First-principles data

Fe4Si3Ge3 in C222, -1.5% uniaxial strain along [001] by DFT-PBEsol (remark: doubtful: the gap is so narrow that the bands may be crossed or inverted) -> computed band gap 0.1 eV
SbIn3S4Te2 in Cm by PET-MAD-S 1.6 (machine-learned potential) -> bulk modulus 18 GPa